zirconium ditelluride, two-dimensional (2D) nanosheet by DFT (LDA) (remark: without LO-TO splitting) → ω_max(Γ) 219 cm-1